Sr4ScMoO8 [P2/m] by r2SCAN+U and HSE06 (remark: has imaginary modes) => high-frequency dielectric constant 4.10, refr. index 2.03, birefringence Δn 0.031, sub-gap reflectivity R 0.115, electronic polarizability volume 24.5 Å³ per formula unit, frequency of the highest polar LO mode 781 cm^-1